We ran DFT-HSE06 on the Ag_Ga defect in gallium mononitride (charge 0, spin 1, about Cs symmetry, nucleus: Ga with 4 N at 1.93 to 1.95 Å, 1.93 Å from the atom with the most spin, mean of 2 alike) and found that its ⁶⁹Ga quadrupole coupling constant is 6.28 MHz, its nuclear quadrupole coupling asymmetry η is 0.89, its N↑ − N↓ in the atom's Voronoi cell is -0.002 electrons, its s-projected spin magnetization within the atom's PAW sphere is -0.004 electrons, its p-orbital spin population in the atom's PAW sphere is -0.006 electrons and its integrated d spin density inside the atomic PAW sphere is 0.007 electrons.

We ran DFT-HSE06 on Li_Ga-N_O in monoclinic gallium sesquioxide (charge +1, spin 1, on the Ga site with 4 O at a mean 1.84 Å and the O site with 3 Ga at a mean 1.91 Å, about C1 symmetry, nucleus: Ga with 4 O at 1.80 to 1.99 Å, 2.74 Å from the atom with the most spin) and found that its ⁶⁹Ga quadrupole coupling constant is 59.9 MHz, its nuclear quadrupole coupling asymmetry η is 0.71, its N↑ − N↓ in the atom's Voronoi cell is 0.026 electrons, its s-projected spin magnetization within the atom's PAW sphere is 0.007 electrons, its p-orbital spin population in the atom's PAW sphere is 0.019 electrons and its integrated d spin density inside the atomic PAW sphere is 0.005 electrons.